First-principles data

bare Cu(110) slab, recoil ejection of Cu from the surface, kick along the outward normal to the Cu atom, which has 7 Cu-Cu bonds to the surface and is outermost, 0.72 nm² cell at 0 K | r2SCAN molecular dynamics (remark: not checked against measurements) | outward kinetic energy left to the Cu once it has escaped (estimated after a recoil of 4.723 eV) 0.16 eV | outward kinetic energy left to the Cu once it has escaped (estimated after a recoil of 6.23 eV) 1.77 eV